Computed values

monoclinic Sn2S5 in #12 by r²SCAN => direction-averaged hole mass m_h (harmonic mean) 0.661 m_0
LiNbOsPb in F-43m by r²SCAN => direction-averaged hole mass m_h (harmonic mean) 0.476 m_0